DFT (r2SCAN) gives lutetium silver silicide (LuAgSi) in P-62m (r2SCAN structure) a G/A (ballistic) across (0001) of 0.122 ×10¹⁵ S/m², a G/A (ballistic) across (10-10) of 0.0750 ×10¹⁵ S/m², a G/A (ballistic) across (11-20) of 0.0733 ×10¹⁵ S/m² and a G/A (ballistic) across (10-11) of 0.114 ×10¹⁵ S/m².
a collision-limit estimate on PBE0-D3(BJ) gives the gas-phase reaction BHBr2 → BBr2 + H (remark: not checked against measurements) a maximum possible log10 k∞ at 200 °C, k∞ in s⁻¹ of -29.1, a maximum possible log10 k∞ at 300 °C, k∞ in s⁻¹ of -21.0 and a maximum possible log10 k∞ at 400 °C, k∞ in s⁻¹ of -15.4.
scalar-relativistic MP2 gives a neutral He atom interacting with a neutral Ti atom in vacuum (lowest electronic state found, relative to the separate atoms) (remark: not checked against measurements) a pair potential V(r) at r = 2 Å of 0.746 eV, a pair potential V(r) at r = 2.2 Å of 0.546 eV and a pair potential V(r) at r = 2.4 Å of 0.392 eV.
DFT (r2SCAN) gives a Si dangling bond (backed by three C) with added SH near the interface of SiO2 on the polar faces of 4H-SiC (0.8 Å into the 4H-SiC from interface 1, the Si face, (0001), of 4H-SiC against SiO2) (remark: one site in one model; the site was built around H, so may be tight; a lower structure may be missing; not checked against measurements) a binding energy with respect to a gas-phase SH radical, positive when bound, with charge q = +1 before and after of 0.43 eV.
DFT-LDA predicts that Gd:Hf<sub>0.5</sub>Zr<sub>0.5</sub>O<sub>2</sub> in the antipolar Pbca phase, 6.25 cation% Gd, with compensating V_O on 1.56% of O sites (clamped to the polar phase's (001) plane at -2% biaxial strain, in its own lowest orientation, one quasi-random Hf15Zr15Gd2O63 cell) (remark: not checked against measurements) has a total energy relative to the ferroelectric orthorhombic (Pca2_1) film of -42.1 meV per formula unit.
ωB97M-V/SMD//B3LYP-D4 predicts that the transition state in the aqueous cleavage of the Ge-H bond of GeH(GeH3)2-H (a cluster model of germanium) by water (helped by NH3) (3 further explicit waters, etchant at 1 mol/L, direct path with no adduct; at this point: Ge-O forms, Ge-H breaks and H transfer) has a Wiberg index of the scissile Ge–H bond to the leaving group of 0.28, an IAO net charge q(Ge) of the central atom of 0.43 e, a charge of the departing H atom in the intrinsic atomic orbital basis of -0.29 e and a Wiberg bond order (WBO) of the forming germanium–oxygen bond of 0.49.
B3LYP-D4/C-PCM predicts that the intermediate in the aqueous cleavage of the Si-Si bond of Si(OH)3-SiH3 (a cluster model of silicon) by HF2⁻ (1 further explicit water, etchant at 1 mol/L, associative path; at this point: adduct) has a Si–Si distance to the leaving group of 2.352 Å, a d(Si–F) of the new bond of 1.767 Å and an angle between the newly bound group and the leaving group at the reaction center of 87 degrees.
transition-state theory with Eckart tunneling on PBE0-D3(BJ)//ωB97X-D3(BJ) predicts that the homogeneous gas reaction TaBr<sub>5</sub> + CH<sub>3</sub> → TaBr<sub>4</sub> + CH<sub>3</sub>Br (abstraction route) (remark: not checked against measurements; strong spin-orbit coupling is left out) has a log10 k<sub>HPL</sub> at 100 °C (k in cm³/molecule/s) of -14.4, a log10 k<sub>HPL</sub> at 200 °C (k in cm³/molecule/s) of -14.0, a log10 k<sub>HPL</sub> at 300 °C (k in cm³/molecule/s) of -13.8 and a log10 k<sub>HPL</sub> at 400 °C (k in cm³/molecule/s) of -13.5.